Simulation summary

Crystal & Space group & Case & Functional & Result & experimental value \\
\hline
cupric oxide & P4$_2$/mmc & - & GGA-PBEsol & lowest optical phonon at the zone centre (negative if imaginary) 175.9 cm⁻¹ & - \\
Hf2TiNbO8 & P2 & - & CHGNet 0.3.0 (machine-learned potential) & lowest optical phonon at the zone centre (negative if imaginary) 65.10 cm⁻¹ & - \\
Ge4S7Se & R3m & - & SevenNet-l3i5 (machine-learned potential) & lowest optical phonon at the zone centre (negative if imaginary) 59.66 cm⁻¹ & - \\
ordered W$_{0.5}$Mo$_{0.5}$SSe & P-6m2 & +0.5% equibiaxial strain in (0001) & r2SCAN+D3(BJ) & lowest optical phonon at the zone centre (negative if imaginary) 28.04 cm⁻¹ & - \\
AsGa3N4 & P3m1 & - & GFN1-xTB (tight binding) & lowest optical phonon at the zone centre (negative if imaginary) -84.68 cm⁻¹ & - \\
ordered PbS$_{0.5}$Se$_{0.5}$ & P4/mmm & - & MACE-MPA-0 (machine-learned potential) & lowest optical phonon at the zone centre (negative if imaginary) -49.21 cm⁻¹ & - \\
platinum diselenide & - & two-dimensional structure, biaxially strained in plane by +3% & r²SCAN & lowest optical phonon at the zone centre (negative if imaginary) 173.2 cm⁻¹ & - \\
wurtzite boron nitride & - & under uniaxial strain of -1.5% in the [0001] direction & DFT-LDA & lowest optical phonon at the zone centre (negative if imaginary) 476.8 cm⁻¹; mean electronic relative permittivity 4.560 & unstrained BN (cubic, F-43m): electronic permittivity 4.5 (300 K) \\
monoclinic sodium hydroxide & - & uniaxial strain ∥ [100]: -3%, transverse dimensions constant & GGA-PBE & lowest optical phonon at the zone centre (negative if imaginary) -167.4 cm⁻¹; mean electronic relative permittivity 2.346; long-wavelength refractive index (mean over directions) 1.532 & unstrained NaOH (orthorhombic, Cmcm): refractive index 1.472 (at 589 nm, greatest principal value) \\
2H-SiC & P63mc & +1.5% biaxial strain in the (0001) plane, other dimensions held & PET-OMat-S (machine-learned potential) & lowest optical phonon at the zone centre (negative if imaginary) 257.9 cm⁻¹ & - \\
PbSnO2Se & I4mm & - & SevenNet-0 (machine-learned potential) & lowest optical phonon at the zone centre (negative if imaginary) -68.52 cm⁻¹ & - \\
HfZr$_2$NbO$_8$ & C222 & - & SevenNet-0 (machine-learned potential) & lowest optical phonon at the zone centre (negative if imaginary) 56.08 cm⁻¹ & - \\
TaWCo$_6$ & P-6m2 & - & EAM (force field) & lowest optical phonon at the zone centre (negative if imaginary) 41.42 cm⁻¹ & - \\
half-Heusler GdPtBi & - & - & GGA-PBEsol & lowest optical phonon at the zone centre (negative if imaginary) 110.9 cm⁻¹ & - \\
lead metagermanate & Pm-3m & - & GGA-PBE & lowest optical phonon at the zone centre (negative if imaginary) 58.94 cm⁻¹ & - \\
CaPd5 & P6/mmm & -0.8% biaxial strain in the (0001) plane & GGA-PBEsol & lowest optical phonon at the zone centre (negative if imaginary) 47.97 cm⁻¹ & - \\